{"compound": "C2 Ga2 Ti1 V3", "space_group": "No. 156", "system": "(0001)-oriented surface", "method": "r²SCAN", "surface energy per unit area [J m-2]": 2.48}
{"compound": "I3 O9 Tl2", "space_group": "No. 2", "system": "(001)-oriented surface", "method": "r²SCAN", "surface energy per unit area [J m-2]": 0.19}